DFT results

| compound | space group | system | method | remark | result |
|---|---|---|---|---|---|
| orthorhombic CuIrZr | Cmcm | - | SevenNet-0 (machine-learned potential) | - | G_Hill 33.35 GPa; Young's modulus (Voigt–Reuss–Hill average) 93.12 GPa; ν_H 0.396; isotropic aggregate V_P 4.093 km/s; v_t (polycrystal) 1.699 km/s; Debye temperature Θ_D from the average sound velocity 224.2 K |
| monoclinic HgAg₂GeS₂Te₂ | C2 | under uniaxial strain of -3% in the [010] direction | DFT (LDA) | - | strain energy E_s 1.743 meV/atom; uniaxial stress σ (positive in tension) -0.692 GPa |
| trigonal RhSrKF₆ | P312 | (112̄0) biaxial strain, ε_∥ = +1.5%, ε_⊥ = 0 | DFT-PBEsol | - | computed minimum direct band gap 1.963 eV |
| monoclinic ordered Ta₀.₅Nb₁.₅CSe₂ | Cm | - | r²SCAN+D3(BJ) | - | avg. distance from Nb to its 3 NNs 2.246 Å; avg. distance from Ta to its 3 NNs 2.221 Å |
| monoclinic B₃PAsSb | Cm | - | hybrid DFT (HSE06) | - | computed E_g 1.3 eV |
| monoclinic ordered GaSe₀.₅S₀.₅ | P2/m | - | BLYP+D3(BJ) | - | E_form -0.7 eV atom⁻¹ |
| hexagonal Ga₂NiZr₆ | P6̄2m | at 6 GPa | HSE12s | - | computed E_g 0.0 eV |
| K2BaMo2O8 | R-3m | +2% uniaxial strain along [1-100], other dimensions held | MACE-MPA-0+D3(BJ) (machine-learned potential) | - | strain energy E_s 0.947 meV/atom; uniaxial stress σ (positive in tension) 0.814 GPa |
| rhombohedral PbBaO₃ | R3m | - | HISS | doubtful | computed E_g 0.3 eV |
| BeTe | F-43m | +0.5% biaxial strain in the (111) plane | GFN1-xTB (tight binding) | - | strain energy E_s 0.705 meV/atom; mean biaxial stress (tension positive) 1.045 GPa |
| monoclinic Pt₂ScSi₂ | C2/m | - | hybrid DFT (HSE06) | - | computed E_g 0.0 eV |
| YAuLi | Cm | - | DFT (r2SCAN) | - | length of lattice vector a 8.870 Å; lattice parameter b 7.243 Å; lattice parameter c 4.439 Å; ρ_calc 7.875 g/cc; nearest-neighbor distance averaged over all atoms 2.746 Å; avg. distance from Y to its 12 NNs 3.172 Å |